Compound; Case; Theory; Result
β-Si3N4(0001) with 6.0 NH2 and 6.0 NH per nm²; etch step (*N)2(*NH)Si(OCH3) + HF(g) → (*N)2(*NH)SiF + CH3OH(g) (HF replacing OCH3), 1.50 nm² cell; r2SCAN+rVV10; "position of the slab's highest filled level prior to reaction, with the vacuum level set to zero -4.30 eV; lowest unoccupied orbital energy of the initial slab on the absolute vacuum scale -0.53 eV; Δμ⊥ per cell (initial surface → TS, outward positive) 0.16 e Å"
α-cristobalite SiO2(101) with 4.9 Si-H per nm²; etch step (*O)3SiH + HF(g) + H2O(g) → (*O)3SiF + H2(g) + H2O(g) (HF replacing H, with H2O as the proton's relay), A_cell = 1.63 nm²; r2SCAN+rVV10; "position of the slab's highest filled level prior to reaction, with the vacuum level set to zero -8.13 eV; lowest unoccupied orbital energy of the initial slab on the absolute vacuum scale -0.74 eV; Δμ⊥ per cell (initial surface → TS, outward positive) 0.23 e Å; net charge on the reacting Si atom at the transition state from Hirshfeld population analysis 0.51 e"